DFT results

[r2SCAN] LaNi4Rh (Cmmm), (110) surface, ending in half a plane of LaNi over Ni: surface relaxation Δz of the outer La atoms (relative to the slab center, outward positive) = -0.32 Å, surface relaxation Δz of the outer Ni atoms (relative to the slab center, outward positive) = -0.17 Å
[r2SCAN] Mg6 Sc2 Y1(10-10) surface (No. 191), ScMg2-terminated, with YMg2 beneath: surface relaxation Δz of the outer Sc atoms (relative to the slab center, outward positive) = -0.17 Å, surface relaxation Δz of the outer Mg atoms (relative to the slab center, outward positive) = 0.07 Å